amorphous Zn52Sn42Mg6 oxide by r2SCAN with HSE06's shift (remark: a learned potential made the glass) → n at 633 nm 2.043